{"formula": "monoclinic MoZrHf2N4", "sg": "P2/m", "xc": "PET-OMat-S (machine-learned potential)", "volume [Å³ per atom]": 11.4}